DFT results

Within HSE, the Hᵢ–Ga_{Al} complex in α-Al₂O₃ (spin state with total moment 1 μB for defect charge -2 and 0 μB for defect charge -3, metastable form of the defect at charge -3) (remark: the pair isn't bound at some charges) is found to have a transition level above valence band (-2/-3) of 8.04 eV and a transition level below conduction band (-2/-3) of 0.08 eV.
Hf_Se defect in a free-standing 2H-MoSe₂ monolayer was studied in r²SCAN+rVV10 (remark: such values missed their lab check), where its transition level above valence band (+1/0) equals 0.07 eV, its transition level below conduction band (+1/0) equals 1.50 eV and its transition level relative to the vacuum level (+1/0) equals -5.51 eV.
The point defect Sc_{Zr} in HfZrO₄ in P1̄ (ordered alloy) was studied in DD-RSH-CAM (remark: less sure for a partly filled d or f shell; this method missed its lab check), where its transition level above valence band (+2/+1) equals 1.08 eV, its transition level below conduction band (+2/+1) equals 5.45 eV, its transition level above valence band (+1/-1) equals 1.69 eV and its transition level below conduction band (+1/-1) equals 4.84 eV.
The point defect In_{Hf} in HfO₂ in P4₂/nmc was studied in DD-RSH-CAM (remark: this method missed its lab check), where its transition level above valence band (+1/-1) equals 2.20 eV and its transition level below conduction band (+1/-1) equals 5.15 eV.
Within r²SCAN, O on C's site next to a vacancy of C in C in Fd-3m (net spin 0 μB at charge +2 and 1 μB at charge +1) (remark: may be a broken-symmetry spin state; one charge would lose its carrier to a band; this method missed its lab check) is found to have a transition level above valence band (+2/+1) of -0.05 eV and a transition level below conduction band (+2/+1) of 4.41 eV.
In_i in amorphous Zr₂Al₂O₇ (average of the lowest-energy sites of the cells) was studied in DD-PBE0 on r²SCAN geometries (remark: not checked against measurements; a learned potential made the glass), where its transition level above valence band (+3/+1) equals 3.81 eV.
Re on Sb's site in rhombohedral Sb2Te3 in R-3m was studied in r²SCAN+rVV10 with HSE06 band edges (remark: an unsure finite-size correction; spin-orbit coupling matters here, and is left out; less sure for a partly filled d or f shell; a charge may not be stable; this method missed its lab check), where its transition level above valence band (0/-1) equals 0.39 eV and its transition level below conduction band (0/-1) equals 0.05 eV.
The point defect V_{N} in c-BN (total magnetic moment 0 μB for q = +3 and 1 μB for q = +2) was studied in r²SCAN (remark: one charge would lose its carrier to a band; this method missed its lab check), where its transition level above valence band (+3/+2) equals -0.16 eV and its transition level below conduction band (+3/+2) equals 5.15 eV.